Calculated properties

Within RPBE-D3//r²SCAN+rVV10, HfCp(NMe2)3 adsorbed on Si(111), with one H on each top Si atom (associative (non-dissociative) adsorption at 0.87 nm⁻²) (remark: not checked against measurements) is found to have an adsorption energy (negative if bound) of -0.57 eV.
An O atom (neighbours Zn at 1.93 Å (which has 5 O), In at 2.12 Å (6 O), In at 2.15 Å (6 O), In at 2.27 Å (6 O)) in amorphous In-Zn oxide (In:Zn = 1:1) (defect-free, quenched sample 3) was studied in r2SCAN (remark: not checked against measurements; a learned potential made the glass), where its initial-state O 1s binding-energy shift (relative to its element's mean in the defect-free film) equals -0.18 eV.
tBuOH adsorbed on bare anatase TiO2(101) (coverage 0.86 per nm², intact) was studied in r²SCAN+rVV10, where its deformation energy of the surface equals 0.24 eV, its deformation energy of the adsorbate equals 0.05 eV, its interaction energy of the deformed adsorbate and surface equals -1.58 eV and its nonlocal dispersion term of the adsorption energy equals -0.34 eV.
wurtzite AlN ((0001) film at 0% biaxial strain, single domain) was studied in LDA (remark: not checked against measurements), where its piezoelectric constant d33,f of a clamped film (along its normal) equals 4.44 pm/V.
Within HSE06 ΔSCF, an O atom (bonded to 2 Si at 1.63 to 1.64 Å with an angle of 138°; 3.2 Å from the defect's centre; 0.1 Å into the Si from the interface) at a Si dangling bond (backed by three Si, a centre of the Pb family) (charge 0; spin moment 1 μB; 1.3 Å into the Si from the interface) in a stack of SiO2 on Si(001) (model 4) (remark: atoms' shifts narrowly missed their lab check; one small model of the interface; the mean of any spin-split line; includes this model's interface dipole) is found to have a core-level O 1s binding-energy shift (relative to the mean line inside the amorphous SiO2 without the defect) of -1.11 eV.
the gas-phase dissociative electron attachment e⁻ + HNEtMe → NHEt + CH3⁻ (parent molecule: ethylmethylamine) was studied in B2GP-PLYP-D3(BJ)//ωB97X-D3(BJ) (remark: not checked against measurements), where its thermochemical threshold energy at 0 K equals 3.38 eV.
Within DD-PBE0 on HSE06 geometries, lanthanum at the zirconium position in ordered Hf0.5Zr0.5O2 (space group Pc, #7) (polar orthorhombic phase, Hf and Zr in alternate (001) planes, charge 0, spin 1/2, about C1 symmetry, nucleus: Zr with 7 O at 2.02 to 2.28 Å, 2.12 Å from the atom with the most spin) (remark: a lower, rearranged state exists; the isotropic part is numerically unsure by about 3 MHz; the isotropic part lacks core polarization) is found to have an isotropic ⁹¹Zr hyperfine coupling a of 15.0 MHz.
scission of surface-bound Mo(CH3)Cl into surface-bound MoCl and CH3 on Mo(321) was studied in optB88-vdW//rev-vdW-DF2 (remark: the same calculation in rev-vdW-DF2 missed its lab check), where its activation barrier from the adsorbed reactant equals 0.19 eV.
Within rev-vdW-DF2//r²SCAN+rVV10, the reaction imidazole → C3H3N2* + H* (by C-H scission) on clean (111) facet of Cu (0.88 nm² supercell) (remark: not checked against measurements) is found to have a reaction energy (from the separated reactants to the adsorbed products) of -0.58 eV.
Within r2SCAN, tantalum mononitride (space group P-6m2, #187) (WC structure, sheared on the (10-10) plane in the [0001] direction, all other stresses zero) is found to have a true shear stress (at 1.4% shear strain) of 3.51 GPa, a true shear stress (at 3.5% shear strain) of 8.70 GPa, a true shear stress (at 7% shear strain) of 16.8 GPa, a true shear stress (at 10.5% shear strain) of 23.4 GPa, a true shear stress (at 12.2% shear strain) of 25.7 GPa and a true shear stress (at 14% shear strain) of 27.3 GPa.
Nitrogen at the oxygen position neighboring silicon at the gallium position in indium gallium zinc oxide (space group P2/m, #10) (Ga and Zn ordered in rows, charge +2, on the O site with 2 Ga at 1.90 Å and 2 Zn at 1.99 to 2.34 Å, atom: Si with 4 O at 1.64 to 1.82 Å and 1 N at 1.74 Å, part of the defect) was studied in r²SCAN ΔSCF (remark: such values missed their lab check; the frozen core may make Si's shifts 10 to 20% too large), where its core-level Si 2p binding-energy shift (relative to Si on Ga's site at charge +1) equals 0.24 eV, its initial-state part of the Si 2p shift (relative to Si on Ga's site at charge +1) equals 0.37 eV and its final-state (screening) part of the Si 2p shift (relative to Si on Ga's site at charge +1) equals -0.13 eV.
Within ωB97M-V//ωB97X-D3(BJ), the dissociative (e,2e) reaction of gas-phase IrF3Cl leading to neutral IrF2Cl and the F⁺ ion (remark: not checked against measurements) is found to have a thermochemical threshold energy at 0 K of 20.80 eV.
Within r2SCAN, a tantalum interstitial defect in monoclinic hafnium dioxide (overall spin moment 1 μB when the defect charge is -2, 0 μB when it is -3) (remark: one charge is never the lowest (negative U); one charge would lose its carrier to a band; such values missed their lab check) is found to have a relaxation energy (charge -2, from the geometry of charge -3) of 0.67 eV, a Huang Rhys factor (charge -2, from the geometry of charge -3) of 28, an effective phonon energy (charge -2, along the -2/-3 configuration coordinate) of 15 meV and an effective phonon energy (charge -3, along the -2/-3 configuration coordinate) of 16 meV.
Within r²SCAN (VASP), Au-site Ge at the (111) ISF in gold (space group Fm-3m, #225) is found to have a relaxation volume (far from the fault) of 0.8 Å³.
An In atom (neighbours O at 2.08, 2.09, 2.12, 2.14, 2.26 and 2.27 Å; nearest metal In at 3.13 Å; 2.58 Å from the defect) at interstitial H (charge +1; as a hydroxyl; nearest metals In at 2.4 Å, In at 2.6 Å, In at 2.8 Å, In at 2.9 Å and In at 3.4 Å) in amorphous InGaZnO_x (In/Ga/Zn molar ratio 3/1/2) was studied in HSE06 ΔSCF on r²SCAN geometries (remark: not checked against measurements; a learned potential made the glass; without the cell's charged background, about 0.2 eV higher per unit of positive charge), where its core-level In 3d binding-energy shift (relative to its element's mean in the defect-free film) equals -0.35 eV.
The band of the twist of CH2 bonded to C and Si (mixed with the rock of CH3 bonded to C; the lower in wavenumber of 2 such; one mode per cell) at the reacting site after the step O-H* + Si(nPr)Cl3 → O-Si(nPr)Cl2* + HCl on OH-terminated amorphous SiO2 (4.1 OH nm⁻²) (cell area 1.5 nm²) was studied in PBEsol (remark: such values missed their lab check in r2SCAN+rVV10; one small patch, and a learned potential made the glass; the product may have lower forms), where its harmonic wavenumber equals 974 cm-1.
Within HSE06 on r²SCAN geometries, the Ge vacancy at the 30° Shockley partial in Ge (space group Fd-3m) (Burgers vector 1/6⟨112⟩, line along ⟨110⟩, glide plane (111), core structure: glide set, with its core atoms paired along the line, one defect per 16.1 Å of line) (remark: not checked against measurements; an electronic state is unsure) is found to have a most stable charge state (at the core, Fermi level at mid-gap) of -1 e, a most stable charge state (in the bulk, Fermi level at mid-gap) of -2 e, a transition level above the bulk valence band (0/-1, at the core) of 0.31 eV, a transition level above the bulk valence band (-1/-2, at the core) of 0.49 eV, a transition level above the bulk valence band (0/-1, in the bulk) of 0.23 eV and a transition level above the bulk valence band (-1/-2, in the bulk) of 0.34 eV.
The reaction Si-C + H2 → Si-H + H-C of one molecule with one Si-C bond in amorphous silicon oxycarbide with 9% C and no H (modelled as Si42C10O64) (at one 1.89 Å bond picked as typical, with the attacked Si bonded to 2 O and 2 C, and the leaving C to 4 Si at angles of 84°, 103° and 112° to the bond) was studied in r²SCAN+rVV10 (remark: barely checked against measurements; the glass is a bond-switching model; other bonds change too; probably about 0.2 eV too low, to judge by coupled cluster on molecules), where its transition-state energy (relative to the free gas and the empty glass) equals 3.06 eV and its activation barrier (from the molecule's lowest state beside the bond) equals 2.84 eV.
Within PBEsol, Cu at the (10-12)[1-210] symmetric tilt grain boundary in hcp Ru (one solute atom per 0.69 nm²) (remark: only its sign in r2SCAN was checked against measurements) is found to have a Rice-Wang change in the work of separation per solute atom (negative if embrittling) (solute left where the cleavage finds it) of -0.24 eV.
Carbon at the sulfur position in 2H-tungsten disulphide (space group P63/mmc, #194) was studied in r²SCAN+rVV10, where its unpaired electrons (charge 0) equals 0.0, its unpaired electrons (charge -1) equals 1 and its local moment on the C atom (charge -1, in its PAW sphere) equals 0.29 μB.
Within r²SCAN+rVV10, the reaction CH3* + H* → CH4(g) (recombinative desorption) at an atom of a step's edge and the lower terrace's nearest (Si-CH3 and C-H) on otherwise H-covered 4H-SiC(000-1) with bilayer steps (2.62 nm² cell) is found to have a C-H distance at the transition state (a bond that the reaction forms) of 1.21 Å, a Si-C distance at the transition state (a bond that the reaction breaks) of 2.30 Å, a C-H distance at the transition state (a bond that the reaction breaks) of 1.91 Å and a lower bound on the transition state's imaginary frequency of 396 cm-1.
A nitrogen interstitial defect in 3R-molybdenum(IV) sulfide (space group R3m, #160) was studied in r²SCAN+rVV10, where its Bader charge of the N atom (defect charge +1) equals -1.43 e, its Bader charge of the N atom (defect charge 0) equals -1.40 e and its Bader charge of the N atom (defect charge -1) equals -1.36 e.
Within HSE06, boron at the nitrogen position in silicon carbodiimide nitride (space group Aea2, #41) (Wyckoff 8b site, 1-fold coordinated by C, mean neighbour distance 1.21 Å) is found to have a zero phonon line (hole capture at charge 0) of 3.06 eV, a relaxation energy (hole capture at charge 0) of 2.49 eV, a mean phonon energy (hole capture at charge 0) of 60 meV, a lower bound on the Huang Rhys factor (hole capture at charge 0) of 41.4 and a classical barrier to nonradiative capture (hole capture at charge 0) of 0.03 eV.
Within PBEsol, Sn-substituted α-PbO2-type TiO2 (2 Sn_Ti per 8 f.u.) (a single unstressed quasi-random cell) (remark: the same calculation in r2SCAN+rVV10 missed its lab check; these methods wrongly put other TiO2 phases below rutile; the α-PbO2-type cell's phonons weren't tested) is found to have an energy relative to the rutile phase of -35.5 meV per formula unit.
Within ωB97M-V without VV10//ωB97X-D3(BJ), gaseous GeH2Cl (name: chlorogermyl radical) is found to have a dipole moment of 1.87 D.
the reaction CH3C(O)CHC(CH2)O* → CH3C(CH)O* + CH2CO* on Si-terminated MnP-type RhSi(011) (axes b < a < c) was studied in rev-vdW-DF2 (remark: not checked against measurements), where its reaction energy (each species adsorbed separately) equals 0.45 eV.
an isolated neutral Re–Au atom pair (lowest electronic state found, relative to the separated-atom limit) was studied in scalar-relativistic LDA (remark: not checked against measurements), where its interaction energy (0.45 Å apart) equals 7763.0 eV, its interaction energy (0.5 Å apart) equals 5423.0 eV, its interaction energy (0.6 Å apart) equals 2765.9 eV, its interaction energy (0.7 Å apart) equals 1525.0 eV, its interaction energy (0.8 Å apart) equals 876.8 eV and its interaction energy (0.9 Å apart) equals 519.2 eV.
Within r²SCAN on HSE06 geometries, gallium on the nitrogen site in α-gallium(III) nitride (charge +3, spin 1/2, about Cs symmetry, nucleus: Ga with 2 N at 2.13 Å and 3 Ga at 2.38 to 2.39 Å, part of the defect and with the most spin) (remark: this charge is never the stable one; the sign means little, as η is near 1) is found to have a quadrupole coupling eQVzz/h of ⁶⁹Ga of 31.3 MHz.
Within transition-state theory on optB88-vdW//r²SCAN+rVV10, the reaction [C2H3O2]* + Hf(NMe2)4 → NMe2* + [C2H3O2]Hf(NMe2)3* (Hf(NMe2)4 = tetrakis(dimethylamido)hafnium) at a full inhibitor layer of acetic acid (bound by AcOH → C2H3O2* + ½ H2; 7.4 per nm²), less one molecule per cell, on bare W(110) (1.48 nm² cell, gas at 10 Pa) (remark: not checked against measurements; from a constrained structure, not a true saddle; with estimated vibrations) is found to have a log10 of the rate constant of the reaction from the adsorbed state in s⁻¹ (250 °C) of -42.2.
solid C9H27B3N6 (SMILES CN(C)B1N(C)B(N(C)C)N(C)B(N(C)C)N1C) (P-1 molecular crystal with 2 formula units in the primitive unit cell) was studied in rev-vdW-DF2 (remark: this method missed its lab check on differences between like compounds; this functional's sublimation energies depend on the pseudopotentials), where its static sublimation energy (no vibrations) equals 119.6 kJ/mol, its sublimation enthalpy at 298 K (estimated as the static energy minus 2RT) equals 114.6 kJ/mol, its energy to separate the crystal into unrelaxed molecules equals 121.9 kJ/mol and its energy change of a free molecule on relaxing from its shape in the crystal equals -2.3 kJ/mol.
Within r²SCAN + spin-orbit coupling, hexagonal pentatitanium trisilicide (remark: not checked against measurements) is found to have a product ρλ of resistivity and mean free path (constant mean free path, along a) of 26.9 ×10⁻¹⁶ Ω m², a product ρλ of resistivity and mean free path (constant mean free path, along c) of 16.3 ×10⁻¹⁶ Ω m² and a product ρλ of resistivity and mean free path (constant mean free path, averaged over directions) of 22.1 ×10⁻¹⁶ Ω m².
N2H4 on clean α-Al2O3(0001) (associative (non-dissociative) adsorption at 0.73 nm⁻²) was studied in r²SCAN+rVV10, where its net Bader charge on the adsorbate equals 0.03 e and its vacuum level shift on adsorption equals -0.37 eV.